Q: What does r2SCAN+rVV10 give for CaMg2SbAs [#156] (for T = 600 K)?
A: The lattice thermal conductivity along the a axis within a single 100 nm grain is 1.8 W/m·K, the lattice thermal conductivity along the b axis within a single 100 nm grain is 1.8 W/m·K and the intragrain lattice thermal conductivity along c for a grain size of 100 nm is 1.4 W/m·K.

Q: What does r2SCAN+U give for NiAu2InO6 [#15] (remark: without LO-TO splitting)?
A: The highest-frequency Γ mode without LO–TO splitting is 745 cm⁻¹.